Crystal & Symmetry & System & Functional & Remark & Result \\
\hline
GeSiO4 & Pmn2_1, #31 & - & LDA & - & volume 8.4 Å³ per atom \\
Sn2CaBaO6 & P4/mmm, #123 & - & PBEsol & - & calculated band gap 1.16 eV \\
Nb3Sc & P2/m, #10 & -2% axial strain in the [100] direction & r2SCAN & - & calculated band gap 0.00 eV \\
CrB-type YGe & Cmcm & - & PET-OMat-S (machine-learned potential) & without LO-TO splitting & highest zone-center phonon frequency 203 cm⁻¹ \\